Computed values

formula & space group & theory & result \\
\hline
CdMg6S7 & R3m & r²SCAN & harmonic average of the effective mass of holes over crystal directions 0.678 m_e \\
tetragonal YSc2InN4 & P4mm & PBEsol & harmonic average of the effective mass of holes over crystal directions 0.389 m_e; G_Hill 119.3 GPa; E_Hill 293.7 GPa; C11 368.1 GPa; C12 78.96 GPa \\